Calculated properties

crystal; space group; case; functional; remark; result
palladium silver telluride (Pd3AgTe); P2_1/m; (010) slab, 4.7 Å film; WC; -; density of states within about 0.2 eV of the Fermi energy 0.614 states/eV per atom
CdZn2S2Se(10-10) surface; P6_3mc; 3.4 Å film; HSE06; -; surface energy σ 0.25 J m-2
ScPd2Ga intermetallic; Fm-3m; (110) slab, 20.0 Å film; HSE06; -; density of states within about 0.2 eV of the Fermi energy 0.406 states/eV per atom
nickel molybdenum germanide (Ni2MoGe3); Pmc2_1; (010) slab, 8.8 Å film; PBEsol; -; electron work function 4.19 eV
lutetium vanadium oxide (LuVO4); -; thin (001)-oriented layer, about 8 Å thick (on the ordered crystal's own axes), with Se for the outermost O; r2SCAN; -; net magnetization 0.16 μB/atom
BiSbTe; Pnma; -; r2SCAN; -; "a-axis lattice constant 8.569 Å; b-axis length 4.269 Å; cell length c 11.39 Å"
AgAuAl intermetallic; Fmm2; -; HSE06; -; density of states within about 0.4 eV of the Fermi energy 0.206 states/eV per atom
SrAuSbSe3; P2_1/m; neutral vacant gold site, 24-atom cell; LDA; -; density of states within about 0.4 eV of the Fermi energy 0.117 states/eV per atom
YbGd2In3 intermetallic; P-3m1; -; AM05+U; 4f moments left out; "density of states within about 0.4 eV of the Fermi energy 0.587 states/eV per atom; spin polarization near the Fermi level 5.80 %; highest spin moment of any atom 6.996 μ_B"
MgLa2Ni4Ge3; P-4m2; -; HSE06; -; density of states within about 0.4 eV of the Fermi energy 0.491 states/eV per atom
Ta3MnRu2; -; (110) film, about 9 Å thick, with Ti for the outermost Mn; r2SCAN; doubtful; density of states within about 0.2 eV of the Fermi energy 0.873 states/eV per atom
Ag2CdSiSe2Te2; Fmm2; -; HSE06; -; "a-axis lattice constant 8.485 Å; b-axis length 8.751 Å; cell length c 12.40 Å; theoretical density 5.551 g/cc; average nearest-neighbour interatomic distance 2.503 Å; shortest nearest-neighbor distance 2.304 Å"
V6Ge2P; P31m; neutral germanium on the vanadium site (13-fold site), 27-atom cell, from the pure elements; HSE06; doubtful: it includes the strain energy of another functional's geometry; ΔE_f 2.15 eV
Nb2Si25C27; I-4m2; middle pair; MS-B86bl; doubtful: it includes the strain energy of another functional's geometry; binding energy E_b of the defect pair (negative for attraction) -0.106 eV
Pd4Au4Bi intermetallic; -; thin (100)-oriented layer, about 9 Å thick (on the ordered crystal's own axes); PBEsol; -; "a-axis lattice constant 3.967 Å; b-axis length 8.699 Å; average nearest-neighbour interatomic distance 2.769 Å; thickness d from the bottommost to the topmost atom 6.990 Å"
Ti2AgAl3; R-3m; Hg substituting for Al, 1 in 12; HSE06; -; energy of substitution 0.92 eV
barium copper oxide (Ba2Cu2O3); -; thin (100)-oriented layer, about 13 Å thick (on the ordered crystal's own axes); LDA; -; theoretical smallest valence-to-conduction band gap at the same k-point 1.870 eV
radium palladium oxide (Ra2PdO3); Immm; -; PET-MAD-S 1.6 (machine-learned potential); -; bulk modulus B_0 84 GPa
InAl7P4As4; Pm; neutral arsenic on the aluminum site (site 7 of 7), 32-atom cell; r2SCAN; -; "theoretical largest spacing between adjacent energy levels near the Fermi level 0.355 eV; theoretical energy of the lowest unoccupied state relative to the highest occupied state 0.355 eV"
Al7As5Sb2; R3m; neutral vacant arsenic site (site 3 of 5), 42-atom cell; HSE06; -; "theoretical energy of the lowest unoccupied state relative to the highest occupied state 0.000 eV; net spin magnetisation per cell 1 μ_B; highest spin moment of any atom 0.085 μ_B"
lanthanum nickel nitride (LaNiN); P4_2/mmc; -; MS-PBEl; -; density of states within about 0.4 eV of the Fermi energy 0.435 states/eV per atom
iridium copper oxide (Ir4Cu3O12); Im-3; -; optB88-vdW; -; density of states within about 0.4 eV of the Fermi energy 0.786 states/eV per atom
copper zinc tin oxide (Cu2ZnSnO4); C2/m; neutral vacant tin site, 32-atom cell; r2SCAN; -; highest spin moment of any atom 0.383 μ_B
Mg4PdZn2 intermetallic; R-3m; indium-on-magnesium substitution (7-fold site), 1 in 16; LDA; -; density of states within about 0.4 eV of the Fermi energy 0.335 states/eV per atom